Relaxed structures from a DFT study of an O vacancy near the interface of SiO2 on GaN(1-100)

They can include metastable forms and reference structures, such as a clean host or a free molecule. Learned potentials proposed many of the starting structures, and made any amorphous part.

A periodic cell (Ga160H8N160O139Si70), relaxed in HSE06:
537
Lattice="12.7344 10.3688 0 -12.7344 10.3688 0 -0.7418 0.9081 25.2844" pbc="T T T"
N -1.846 4.698 0.421
N -1.854 15.069 0.414
Ga -1.832 2.725 0.602
N 4.558 4.826 0.615
Ga 1.39 8.047 0.598
N -11.274 10.031 0.609
N 1.46 10.039 0.603
Ga -1.834 13.097 0.6
N 4.566 15.204 0.631
Ga 1.387 18.41 0.611
Ga 1.4 2.788 0.692
N -5.028 4.608 0.702
N 1.388 4.741 0.672
Ga -1.805 7.932 0.658
Ga -5 8.015 0.704
Ga 7.73 8.014 0.694
N -1.885 9.887 0.664
N 10.848 9.887 0.66
Ga 1.402 13.164 0.697
N -5.04 14.972 0.683
N 1.39 15.116 0.679
Ga -1.81 18.3 0.655
Ga 4.545 8.046 0.79
Ga -8.188 8.051 0.81
N -8.115 10.006 0.834
N 4.62 10.005 0.828
Ga -8.148 13.24 0.805
Ga 4.591 13.247 0.812
N -5.038 9.985 0.911
N 7.696 9.985 0.906
Ga -5.009 13.061 0.943
Ga 7.729 13.064 0.948
Ga -0.217 0.235 1.504
Ga -3.401 5.36 1.547
Ga -0.256 5.422 1.472
Ga -0.216 10.608 1.503
Ga -3.412 15.728 1.534
Ga -0.261 15.791 1.471
N -0.226 2.185 1.581
Ga 6.156 5.42 1.636
Ga 2.962 5.476 1.589
N -3.394 7.309 1.632
N -0.184 7.375 1.587
N -0.226 12.558 1.581
Ga 2.964 15.847 1.601
N -3.402 17.677 1.626
N -0.193 17.743 1.591
Ga -6.57 5.423 1.654
N -6.579 7.366 1.692
N 2.915 7.419 1.667
N 6.15 7.363 1.681
Ga -9.75 10.645 1.697
Ga -3.391 10.58 1.73
Ga 2.986 10.648 1.692
Ga 9.343 10.579 1.729
N -3.336 12.525 1.728
N 9.401 12.524 1.732
N -9.757 12.596 1.69
N 2.981 12.6 1.691
N 2.915 17.788 1.68
Ga -6.59 10.632 1.841
Ga 6.145 10.631 1.838
N -6.627 12.57 1.835
N 6.112 12.571 1.84
Ga -0.224 2.822 3.421
N -3.386 4.774 3.422
N -0.23 4.785 3.352
N 2.97 4.809 3.432
Ga -0.201 8.006 3.423
N -0.204 9.971 3.379
Ga -0.223 13.192 3.42
N -3.389 15.143 3.411
N -0.23 15.156 3.352
N 2.973 15.178 3.442
Ga -0.204 18.374 3.427
N -0.205 20.339 3.382
Ga -3.361 2.821 3.527
Ga 2.966 2.852 3.507
Ga -9.793 8.023 3.508
Ga -6.576 7.997 3.529
Ga -3.383 7.969 3.47
Ga 2.942 8.023 3.497
Ga 6.156 7.995 3.518
Ga 9.348 7.968 3.464
N -3.383 9.928 3.531
N 9.352 9.928 3.53
N -9.768 9.98 3.506
N 2.968 9.981 3.5
Ga -3.364 13.191 3.521
Ga 2.969 13.222 3.51
N -6.584 15.169 3.484
N 6.153 15.169 3.498
N -6.586 9.947 3.615
N 6.15 9.946 3.611
Ga -6.587 13.22 3.607
Ga 6.152 13.219 3.613
Ga -1.788 5.418 4.349
Ga 1.352 5.428 4.339
Ga -1.791 15.788 4.343
Ga 1.352 15.797 4.344
N -1.771 2.18 4.418
N 1.357 2.205 4.386
Ga -4.964 5.42 4.395
Ga 4.547 5.441 4.395
N -8.195 7.387 4.431
N -4.971 7.365 4.425
N -1.775 7.369 4.39
N 1.357 7.38 4.412
N 4.539 7.387 4.421
N 7.761 7.366 4.418
Ga -11.381 10.617 4.377
Ga -1.77 10.591 4.383
Ga 1.355 10.618 4.373
Ga 10.964 10.591 4.385
N -1.773 12.55 4.412
N -4.96 12.556 4.447
N 1.358 12.575 4.384
Ga -4.968 15.79 4.382
Ga 4.549 15.81 4.407
N -1.779 17.738 4.389
N 1.354 17.749 4.418
Ga -8.194 10.615 4.463
Ga -4.964 10.595 4.457
Ga 4.542 10.615 4.458
Ga 7.771 10.595 4.456
N -8.198 12.57 4.461
N 4.54 12.571 4.464
N 7.777 12.556 4.456
Ga -1.787 2.83 6.245
Ga 1.365 2.836 6.224
N -4.966 4.786 6.239
N -1.792 4.786 6.204
N 1.367 4.792 6.192
N 4.562 4.796 6.234
Ga -1.774 8.008 6.234
Ga 1.374 8.019 6.248
N -11.363 9.975 6.22
N -1.778 9.963 6.224
N 1.373 9.976 6.214
N 10.957 9.964 6.228
Ga -1.788 13.2 6.236
Ga 1.368 13.206 6.222
N -4.967 15.155 6.225
N -1.791 15.157 6.197
N 1.37 15.163 6.198
N 4.566 15.166 6.247
Ga -1.775 18.378 6.233
Ga -8.185 8.017 6.272
Ga -4.971 8.009 6.262
Ga 4.549 8.019 6.262
Ga 7.763 8.011 6.255
N -8.186 9.968 6.28
N -4.971 9.961 6.279
N 4.551 9.97 6.275
N 7.766 9.963 6.28
Ga -8.18 13.211 6.276
Ga -4.963 13.201 6.269
Ga 4.559 13.212 6.279
Ga 7.775 13.2 6.279
Ga 1.374 18.387 6.254
Ga 2.956 5.433 7.133
Ga -6.564 15.798 7.141
Ga -3.372 15.792 7.148
Ga -0.213 15.797 7.149
Ga 2.958 15.803 7.145
N -0.209 2.194 7.169
Ga -6.562 5.427 7.16
Ga -3.37 5.42 7.161
Ga -0.211 5.427 7.15
N -6.581 7.378 7.172
N -3.363 7.373 7.159
N -0.194 7.38 7.203
N 2.956 7.386 7.197
N 6.152 7.38 7.162
Ga -9.783 10.61 7.169
Ga -6.579 10.607 7.164
Ga -3.365 10.605 7.157
Ga -0.201 10.607 7.157
Ga 2.953 10.612 7.161
Ga 6.156 10.609 7.162
Ga 9.371 10.607 7.162
N -9.782 12.566 7.154
N -6.568 12.565 7.161
N -3.371 12.562 7.179
N -0.21 12.563 7.158
N 2.956 12.568 7.152
N 6.169 12.567 7.171
N 9.366 12.564 7.196
N -3.365 17.744 7.155
N -0.196 17.75 7.207
N 2.956 17.756 7.207
Ga -0.201 20.975 7.165
Ga -0.213 2.838 8.996
N -3.367 4.785 9.007
N -0.21 4.795 8.995
N 2.964 4.796 8.966
Ga -6.582 8.015 9.01
Ga -3.354 8.015 8.989
Ga 6.151 8.02 8.999
N -9.774 9.973 8.999
N -6.582 9.966 8.986
N -3.371 9.972 8.989
N -0.197 9.968 8.99
N 2.964 9.975 8.989
N 6.155 9.971 8.984
N 9.367 9.977 8.995
Ga -9.769 13.207 8.977
Ga -6.56 13.211 8.986
Ga -3.379 13.205 9.016
Ga -0.214 13.209 8.983
Ga 2.971 13.21 8.974
Ga 6.178 13.212 9
Ga 9.36 13.204 9.037
N -6.553 15.164 8.979
N -3.368 15.157 8.99
N -0.212 15.167 8.995
N 2.967 15.168 8.982
N 6.185 15.165 9.003
Ga -3.355 18.389 8.986
N -0.196 20.337 8.998
Ga -0.173 8.018 9.056
Ga 2.963 8.029 9.052
Ga -0.174 18.388 9.06
Ga 2.963 18.395 9.063
N 1.377 2.182 9.887
Ga 4.571 5.445 9.861
Ga 1.384 5.456 9.905
N -4.959 7.359 9.865
N 7.772 7.365 9.853
Ga -11.349 10.583 9.948
Ga -8.175 10.595 9.91
Ga -4.987 10.623 9.871
Ga -1.78 10.613 9.908
Ga 1.387 10.587 9.932
Ga 4.559 10.599 9.905
Ga 7.748 10.628 9.874
Ga 10.958 10.613 9.921
N -8.158 12.556 9.863
N -4.982 12.58 9.939
N -1.79 12.575 9.943
N 1.379 12.553 9.865
N 4.577 12.56 9.873
Ga -4.956 15.78 9.92
Ga 1.379 15.828 9.913
Ga 4.573 15.81 9.887
N -1.783 2.206 9.97
Ga -4.95 5.406 9.95
Ga -1.792 5.413 9.962
N -8.176 7.392 9.984
N -1.772 7.368 9.954
N 4.558 7.395 9.97
N 7.754 12.585 9.961
Ga -1.798 15.786 9.954
N -1.775 17.741 9.955
N 1.409 7.403 10.075
N 1.406 17.774 10.085
Ga -4.948 8.032 11.65
Ga 7.781 8.04 11.638
Ga 1.392 13.245 11.642
Ga 1.392 2.873 11.668
N 1.384 4.837 11.715
N 4.582 4.808 11.659
N -8.191 9.963 11.731
N -4.999 9.977 11.669
N -1.776 9.961 11.723
N 4.541 9.967 11.723
N 7.733 9.984 11.671
N 10.965 9.962 11.737
Ga -8.159 13.221 11.659
Ga 4.572 13.217 11.675
N 1.373 15.209 11.723
N 4.586 15.174 11.694
Ga -1.765 2.851 11.816
N -4.92 4.779 11.818
N -1.803 4.799 11.819
Ga -8.146 8.026 11.847
Ga -1.768 8.013 11.773
Ga 4.585 8.032 11.833
N -11.341 9.943 11.775
N 1.395 9.943 11.754
Ga -4.999 13.209 11.794
Ga -1.778 13.223 11.782
Ga 7.734 13.205 11.824
N -4.934 15.15 11.773
N -1.823 15.172 11.811
Ga -1.769 18.38 11.778
Ga 1.422 8.025 12.005
Ga 1.418 18.389 12.02
N -9.754 12.607 12.532
N 2.965 12.607 12.526
Ga 3.008 5.422 12.634
N -6.472 7.331 12.611
N 6.258 7.34 12.598
Ga -3.399 10.588 12.589
Ga 9.335 10.583 12.594
N -3.383 12.521 12.635
N -0.145 12.526 12.619
Ga -6.57 15.754 12.63
N -3.411 17.797 12.645
N -0.141 2.156 12.695
Ga -0.186 5.389 12.744
N -3.4 7.423 12.655
Ga -6.584 10.546 12.66
Ga 6.144 10.548 12.662
Ga -9.757 10.624 12.726
Ga -0.191 10.557 12.688
Ga 2.97 10.625 12.713
N -6.612 12.511 12.703
N 6.11 12.511 12.732
N 9.356 12.517 12.66
Ga 6.17 15.739 12.676
Ga 2.998 15.787 12.653
Ga -0.189 20.922 12.723
Ga -3.361 5.441 12.842
Ga -0.205 15.743 12.753
Ga -3.398 15.815 12.809
N -0.231 7.34 12.899
N -0.237 17.698 12.911
N 3.108 7.379 13.081
N 3.112 17.744 13.099
H -3.369 12.795 13.617
H 9.362 12.783 13.645
O 3 4.472 14.143
Si 6.371 7.966 14.245
O -6.63 9.536 14.181
O 6.094 9.535 14.177
O -3.571 9.781 14.184
O 9.163 9.775 14.188
H -9.845 10.296 14.209
H 2.882 10.298 14.196
Si 2.919 13.245 14.167
Si -9.753 13.259 14.168
O -6.689 14.784 14.157
O 2.918 14.829 14.157
O 6.065 14.76 14.213
Si 0.131 2.816 14.308
O -0.079 4.394 14.253
Si -6.352 7.967 14.253
Si -3.509 8.189 14.256
O -0.216 9.628 14.26
Si 0.059 13.14 14.252
Si -6.909 13.215 14.306
Si 5.791 13.194 14.348
O -0.189 14.716 14.255
Si -3.522 18.551 14.251
O -0.234 19.98 14.287
Si -0.575 8.093 14.504
Si -0.592 18.441 14.519
O -3.178 5.048 14.624
O -3.398 15.421 14.592
O 1.61 2.369 14.839
O -8.383 12.724 14.815
O 1.531 12.699 14.797
O 4.296 12.737 14.824
O -7.516 7.074 14.937
O 5.206 7.075 14.924
Si 3.633 7.489 14.859
O -4.896 7.605 14.886
O 7.824 7.609 14.885
O -2.118 7.774 14.938
Si 3.643 17.854 14.876
O -2.137 18.116 14.931
O -1.04 12.286 15.06
O -0.865 2.037 15.285
O -5.967 12.554 15.405
O 6.678 12.467 15.452
O 3.693 8.925 15.646
O 0.174 7.407 15.746
O -9.028 8.917 15.67
O 2.826 6.474 15.814
O 2.841 16.835 15.831
O 0.139 17.732 15.761
Si -3.177 4.702 16.197
Si -3.464 15.084 16.161
O -2.485 13.848 16.484
O 8.348 14.066 16.48
Si -1.44 12.66 16.572
O -4.917 14.56 16.627
O -1.841 3.927 16.707
Si -1.164 2.465 16.823
Si 7.326 12.917 16.85
Si -5.548 13.109 16.864
O -3.1 16.221 17.247
O -3.339 5.889 17.29
Si -8.843 9.165 17.276
Si 3.869 9.185 17.252
O -2.06 11.375 17.316
O 10.626 11.603 17.292
O -4.624 11.891 17.312
O -0.121 13.16 17.339
Si 2.767 6.44 17.443
Si 0.063 7.572 17.366
O 8.005 11.558 17.355
Si 0.077 17.939 17.378
Si 2.768 16.796 17.46
O 0.333 9.142 17.631
O -9.946 10.297 17.624
O 2.734 10.292 17.582
O 0.394 19.513 17.562
O 1.23 6.595 17.919
O 3.611 7.731 17.932
O 1.229 16.941 17.926
O -9.143 7.725 17.959
O -7.457 9.605 18.005
O 5.246 9.671 17.969
O -6.664 13.331 17.997
O 6.377 13.458 18.033
O 3.403 5.121 18.115
O -1.31 7.211 18.105
O 3.424 15.493 18.137
Si 9.335 11.412 18.22
Si -3.395 11.491 18.223
O -1.262 17.644 18.209
Si -11.31 10.002 18.445
Si 1.41 9.993 18.464
Si 0.279 2.51 18.644
Si -2.692 6.55 18.615
Si -2.628 16.891 18.631
O 1.532 3.5 18.788
O 9.309 9.958 18.846
Si 0.411 12.897 18.837
O -3.686 10.094 18.897
O -11.957 11.37 18.936
O 0.775 11.345 19.019
O 1.673 13.819 19.041
O -3.807 7.577 19.156
O -3.811 17.856 19.153
Si 2.952 4.059 19.262
O 9.383 12.586 19.34
O -3.199 12.685 19.293
O 4.189 13.221 19.3
Si 3.114 14.407 19.303
Si 5.646 9.911 19.547
Si -7.136 12.951 19.489
Si 5.772 13.002 19.46
O -8.723 13.23 19.451
Si -7.138 9.854 19.602
O 1.874 9.055 19.666
O 1.809 19.439 19.681
O -0.792 2.93 19.787
Si 8.61 8.905 19.835
O -6.817 11.415 19.811
O 6.053 11.455 19.764
O -2.347 5.627 19.925
Si -4.188 8.948 19.889
O -0.692 13.319 19.919
O -2.334 15.946 19.936
O 6.995 9.082 19.951
O -5.803 9.046 20.074
Si -2.165 2.399 20.437
O -8.439 9.523 20.526
O 4.355 9.602 20.503
Si -2.102 12.788 20.476
O 2.88 4.767 20.716
O -6.379 13.769 20.674
O 6.379 13.84 20.711
Si -9.852 8.77 20.826
Si 2.95 8.827 20.826
O 3.131 15.027 20.787
O 3.336 7.286 20.923
O 3.236 17.581 20.877
O -1.879 11.292 20.999
O 10.857 11.297 21.006
O -4.627 15.681 21.139
O -4.595 5.376 21.169
O 5.359 5.715 21.183
O 5.449 16.226 21.227
Si -2.998 5.102 21.321
O -3.321 9.1 21.265
O 9.408 9.081 21.253
Si -3.023 15.445 21.323
O -2.683 3.52 21.471
Si 3.767 5.868 21.485
O -2.68 13.872 21.514
Si -6.106 15.124 21.508
Si 6.666 15.195 21.537
Si 3.846 16.26 21.511
O -0.667 9.011 21.775
Si -2.024 9.916 21.823
O -0.688 19.364 21.783
Si -2.038 20.28 21.815
O -10.689 9.132 22.149
O 2.078 9.204 22.126
O -2.402 5.769 22.708
O -2.432 16.142 22.697
Si 0.599 9.32 22.778
Si 0.57 19.656 22.797
O 3.415 5.778 23.079
O -12.419 10.873 23.124
O 0.32 10.902 23.111
O -6.071 15.028 23.134
O 3.465 16.177 23.095
O 6.677 15.056 23.159
O -2.194 10.412 23.345
O 10.527 10.407 23.339
O -4.518 11.038 23.84
O 8.213 11.043 23.837
O -7.304 11.069 23.9
O 5.429 11.079 23.895
O -10.105 11.253 23.856
O 2.629 11.273 23.857
O -4.494 16.953 23.942
O -4.472 6.597 23.959
Si -2.867 6.46 24.108
O -7.116 6.815 24.14
O 5.596 6.783 24.094
O 0.567 8.457 24.139
Si -2.888 16.828 24.1
Si -5.865 16.196 24.228
O 0.535 18.799 24.161
Si -5.847 5.85 24.255
Si 4.006 6.597 24.337
Si -2.987 11.398 24.305
Si 9.745 11.399 24.302
Si -11.638 11.652 24.27
Si 1.096 11.671 24.267
O -2.641 2.591 24.378
O 0.791 2.845 24.377
O -2.299 7.913 24.383
O -2.64 12.959 24.38
O 0.791 13.231 24.378
Si 4.027 16.987 24.365
O -2.327 18.284 24.377
O -9.266 8.095 24.53
O 3.465 8.081 24.513
H -5.7 8.726 24.474
H 7.012 8.713 24.465
Si -8.704 11.663 24.51
Si 4.032 11.674 24.509
Si -5.871 11.536 24.553
Si 6.862 11.543 24.551
O -8.659 13.256 24.551
O 4.081 13.266 24.557
O -5.778 13.107 24.664
O 6.958 13.114 24.666
H 0.677 5.979 24.99
H 0.682 16.357 24.998
